First-principles data

LAK gives ScCu<sub>2</sub>Si<sub>2</sub> (I4/mmm, #139) (r²SCAN geometry) a G/A (ballistic) across (001) of 0.389 ×10¹⁵ S/m², a G/A (ballistic) across (100) of 0.414 ×10¹⁵ S/m², a G/A (ballistic) across (110) of 0.401 ×10¹⁵ S/m², a G/A (ballistic) across (101) of 0.414 ×10¹⁵ S/m² and a G/A (ballistic) across (111) of 0.399 ×10¹⁵ S/m². r2SCAN predicts that alpha-molybdenum disilicide (I4/mmm, #139) (remark: not checked against measurements) has a G/A (ballistic) across (001) of 0.120 ×10¹⁵ S/m², a G/A (ballistic) across (100) of 0.108 ×10¹⁵ S/m², a G/A (ballistic) across (110) of 0.113 ×10¹⁵ S/m², a G/A (ballistic) across (101) of 0.126 ×10¹⁵ S/m², a G/A (ballistic) across (111) of 0.121 ×10¹⁵ S/m² and a ⟨G/A⟩ in the ballistic limit, averaged over all plane normals of 0.127 ×10¹⁵ S/m². LAK gives Li<sub>3</sub>Pd (Fm-3m, #225) (r²SCAN geometry) a G/A (ballistic) across (001) of 0.590 ×10¹⁵ S/m², a G/A (ballistic) across (110) of 0.540 ×10¹⁵ S/m² and a G/A (ballistic) across (111) of 0.576 ×10¹⁵ S/m². LAK predicts that Sr<sub>2</sub>Rh<sub>5</sub>B<sub>4</sub> (Fmmm, #69) (relaxed using the r2SCAN functional, a the shortest axis and c the longest) has a G/A (ballistic) across (001) of 0.365 ×10¹⁵ S/m², a G/A (ballistic) across (100) of 0.398 ×10¹⁵ S/m², a G/A (ballistic) across (010) of 0.348 ×10¹⁵ S/m², a G/A (ballistic) across (110) of 0.397 ×10¹⁵ S/m², a G/A (ballistic) across (101) of 0.391 ×10¹⁵ S/m² and a G/A (ballistic) across (011) of 0.378 ×10¹⁵ S/m².